First-principles data

Calculations on CaPdZn11 (space group C2/m) with r2SCAN meta-GGA yield a ⟨V_Bader⟩(Ca) of 13.6 Å³, a ⟨V_Bader⟩(Pd) of 18.9 Å³ and a ⟨V_Bader⟩(Zn) of 15.3 Å³. Calculations on Ba₂TiNbS₆ (space group R3̄m, No. 166) with r2SCAN meta-GGA yield an in-plane (ab) hole effective mass of 1.1 m_e and a mh* along c of 6.4 m_e. With r2SCAN meta-GGA, we obtain for Pr₂CrO₆ (space group C2/c, No. 15) a ΔEf of -2.96 eV per atom. Calculations on Mn₅Fe₅Si₂C₂ (space group Cmcm, No. 63) with r2SCAN meta-GGA yield a magnetisation μ0M of 1.39 T and a spin polarization at EF of 9 %. With r2SCAN meta-GGA, we obtain for Hf₂WPd (space group P4/mmm, No. 123) a V/N of 18.1 Å^3/atom. With r2SCAN+U, we obtain for BiMoO4 (space group Pnc2) an a-axis electron effective mass of 0.81 m_e, an electron effective mass along the c axis of 1.1 m_e and an electron m* (∥ b) of 35 m_e. Calculations on monoclinic palladium diselenide with r2SCAN meta-GGA yield an electron effective mass along a direction 25° from [100] of 0.10 m_e, an electron m* (∥ b) of 0.31 m_e and a me* (25° from c*) of 0.96 m_e. With r2SCAN meta-GGA, we obtain for Ag2PdCl4 (space group Cmce) an energy separation ΔE to the next valence band of 0.15 eV.